First-principles data

A15 Cr3Si, -3.6% biaxial strain parallel to (110), zero out-of-plane strain by PET-OMat-S (machine-learned potential) → strain energy Es 60.58 meV/atom, average in-plane stress (σxx + σyy)/2 (tensile > 0) -25.67 GPa
La-Ag-Au compound LaAg2Au2 (space group Immm, No. 71) by mBEEF → density of states within about 0.4 eV of the Fermi energy 0.412 states/eV per atom